First-principles data

Formula	Symmetry	System	Functional	Remark	Result
rutile (TiO$_2$)	-	As$_\text{i}$ center	r2SCAN with HSE06 band edges	a lower state may be missing; a charge may not be stable; an unsure finite-size correction; the host's gap is unsure	transition level above valence band (+5/+3) 2.38 eV; transition level below conduction band (+5/+3) 1.00 eV
wurtzite BeO	P63mc	interstitial Ar	r2SCAN with HSE06 band edges	the carriers may be the host's own; a lower state may be missing; an unsure finite-size correction; the host's gap may be too narrow; the carriers probably lie mostly on the host's atoms; the guest may have taken a host atom's site	transition level above valence band (+2/0) 3.34 eV; transition level below conduction band (+2/0) 6.23 eV
bare W(110)	-	O atom (bonded to H and O) of intact adsorbed H2O2, coverage 0.88 per nm²	RPBE ΔSCF on r2SCAN+rVV10 geometries	its lab check passed, but had no case like this; at best metastable, as a reacted form is lower	core-level O 1s binding energy (from the Fermi level, calibrated to one measured line) 531.06 eV
an extra Ni atom in amorphous As2Se3	-	mean over cells' lowest sites	r2SCAN+rVV10 on r2SCAN geometries	not checked against measurements; a learned potential made the glass; the guest binds to a flaw of the glass in some cells; charge or spin leaves the guest in some cells; inside a band	transition level above valence band (+3/+2) -0.13 eV
the reaction Si3H8* → SiH3SiHSiH3* + H* on Ni/Si-terminated NiSi(111) precovered with 2.6 PF3 per nm²	-	1.16 nm² cell	rev-vdW-DF2	this method missed its lab check on clean surfaces' barriers; an adsorbed state may be short-lived	activation barrier from the adsorbed reactant 0.22 eV
α-cristobalite SiO2(101) with 4.9 single silanols per nm²	-	adsorbed product of the step O-Ta(NMe2)4* + NH3 → O-Ta(NH2)(NMe2)3* + HNMe2 (earlier: Ta(NMe2)5 binds at O-H and loses NMe2 as HNMe2), coverage 0.61 per nm²	r2SCAN on r2SCAN+rVV10 geometries	the product may have lower forms	shift of the vacuum level by the adsorbate (relative to the adsorbate-free surface) -0.94 eV
In-Ga-Zn oxide (amorphous, 3:1:1 metal atomic ratio)	-	Zn atom (bonded to 4 O; 3.66 Å from the defect) at an O vacancy (charge 0; the missing O was bonded to 2 In and 2 Zn; nearest metals Zn at 1.6 Å, Zn at 1.8 Å, In at 1.8 Å, In at 2.5 Å and Zn at 3.7 Å)	LAK on r2SCAN geometries	such values missed their lab check; a learned potential made the glass	quadrupole coupling C_Q of ⁶⁷Zn -30.9 MHz
reaction Ru(dmpd)2* + H* → Ru(dmpd)* + Hdmpd* on Ru(0001)	-	Hdmpd: 2,4-dimethyl-1,3-pentadiene, dmpd: 2,4-dimethylpentadienyl	optB88-vdW//rev-vdW-DF2	this method puts whole depositions too far uphill	reaction energy (each species adsorbed separately) -2.31 eV